First-principles data

formula & symmetry & case & functional & remark & result \\
\hline
WP & P6₃/mmc & optimized from the NiAs prototype & HSE06 hybrid DFT & doubtful: it includes the strain energy of another functional's geometry & formation energy -0.36 eV atom⁻¹ \\
CrFeCoSi & F4̄3m & - & r2SCAN meta-GGA & doubtful; without LO-TO splitting & highest optical phonon frequency at Γ 335 cm^-1 \\